First-principles data

the product complex of the gas-phase ligand exchange Ni(CH2CHCH2)Cp + SiH(CH3)3 → NiHCp + Si(CH2CHCH2)(CH3)3, singlet
functional: ωB97X-D3(BJ)
Ni–C distance (bond broken in the reaction): 1.98 Å
MBO of the Ni–C bond that breaks in the reaction: 1.26
Si–H distance (bond broken in the reaction): 3.56 Å
MBO of the Si–H bond that breaks in the reaction: 0.00
distance between the Ni and H atoms that become bonded in the reaction: 1.44 Å
Mayer bond order of the Ni–H bond formed in the reaction: 0.91

transition state of the gas-phase protolysis Ni(CH2CHCH2)Cp + (CH3)3CNH2 → Ni((CH3)3CNH)Cp + CH3CHCH2, on the singlet potential energy surface
functional: ωB97X-D3(BJ)
length of the breaking Ni–C bond: 2.08 Å
Ni-C Mayer bond order (breaking bond): 0.93
length of the breaking H–N bond: 1.41 Å
H-N Mayer bond order (breaking bond): 0.31
interatomic distance R(Ni-N) of the incipient bond: 1.89 Å
Ni–N Mayer bond order (forming bond): 0.70